DFT results

## wurtzite GaN (P63mc), Ca on Ga's site next to interstitial H, charge 0, atom: Ca with 4 N at 2.22 to 2.28 Å, part of the defect
PBEsol ΔSCF on r²SCAN geometries results
remark: such values missed their lab check, which had only other elements
ΔEB(Ca 2p) relative to Ca_Ga (q = -1): 1.04 eV